Calculated properties

Compound & Symmetry & Case & Theory & Remark & Result \\
\hline
β-Si3N4 & P63/m & Ti–vacancy complex (Ti_Si–Va_N), on the N site with 3 Si neighbours at a mean 1.73 Å, net spin 0 μB at charge +3 and 1 μB at charge +2, in a metastable form at charge +3 & HISS & one charge is never the lowest (negative U); such values missed their lab check & emission FWHM at 0 K for electron capture in charge state +3 0.43 eV \\
Ge & - & S-vacancy complex (S_Ge–Va_Ge), net spin 1 μB at charge -1 and 0 μB at charge -2 & hybrid DFT (HSE06) & less sure for a partly filled level; depends on the cell's size; such values missed their lab check & emission FWHM at 0 K for electron capture in charge state -1 0.07 eV; luminescence band width at 0 K for capture of a hole by the defect with charge -2 0.06 eV \\
zinc blende SiGe & - & vacancy–O complex (Va_Si–O_i), an ordered alloy, net spin 1 μB at charge -1 and 0 μB at charge -2 & DFT (r2SCAN) & the same atoms are lower as another defect; such values missed their lab check & luminescence band width at 0 K for capture of a hole by the defect with charge -2 0.10 eV \\
4H-SiC & - & Mg–Si complex (Mg_Si–Si_C), on the quasi-cubic site of C and the quasi-cubic site of Si, net spin 1 μB at charge +1 and 0 μB at charge 0, in a metastable form at charge +1 & DFT (r2SCAN) & one charge is never the lowest (negative U); such values missed their lab check & emission FWHM at 0 K for electron capture in charge state +1 0.31 eV \\
alpha-Al2O3 & - & Be incorporated on the Al sublattice, net spin 2 μB at charge +1 and 1 μB at charge 0 & HISS & such values missed their lab check & emission FWHM at 0 K for electron capture in charge state +1 0.80 eV \\
ZrHfO4 & Pc & Sb incorporated on the Hf sublattice, net spin 1 μB at charge 0 and 0 μB at charge -1 & HISS & one charge is never the lowest (negative U); such values missed their lab check & emission FWHM at 0 K for electron capture in charge state 0 0.61 eV \\
zinc-blende GaAs & F-43m & Pd on Ga's site, net spin 2 μB at charge +1 and 3 μB at charge 0 & DD-r2SCAN & the spin is unsure; such values missed their lab check & emission FWHM at 0 K for electron capture in charge state +1 0.09 eV \\
CuAu-I ordered InGaAs2 & P-4m2 & Re on Ga's site, net spin 1 μB at charge +1 and 0 μB at charge 0 & hybrid DFT (HSE06) & such values missed their lab check & emission FWHM at 0 K for electron capture in charge state +1 0.09 eV; luminescence band width at 0 K for capture of a hole by the defect with charge 0 0.09 eV \\
monoclinic HfO2 & P21/c & In–Nb complex (In_Hf–Nb_Hf), net spin 1 μB at charge -1 and 2 μB at charge -2, in a metastable form at charge -1 & DFT (r2SCAN) & the pair isn't bound at some charges; the host also self-traps holes; such values missed their lab check & luminescence band width at 0 K for capture of a hole by the defect with charge -2 0.52 eV \\
cubic diamond (C) & - & As–H complex (As_C–H_i), net spin 1 μB at charge +1 and 0 μB at charge 0, in a metastable form at charge +1 & hybrid DFT (HSE06) & the pair isn't bound at some charges; such values missed their lab check & emission FWHM at 0 K for electron capture in charge state +1 0.41 eV; luminescence band width at 0 K for capture of a hole by the defect with charge 0 0.36 eV \\
wurtzite AlN & P63mc & Be on Al's site next to a vacancy of N, net spin 0 μB at charge 0 and 1 μB at charge -1 & HISS & such values missed their lab check & luminescence band width at 0 K for capture of a hole by the defect with charge -1 0.56 eV \\
ZnO & - & Cu–vacancy complex (Cu_Zn–Va_Zn), net spin 2 μB at charge -1 and 1 μB at charge -2, in a metastable form at charge -1 & DFT (r2SCAN) & such values missed their lab check & luminescence band width at 0 K for capture of a hole by the defect with charge -2 0.31 eV \\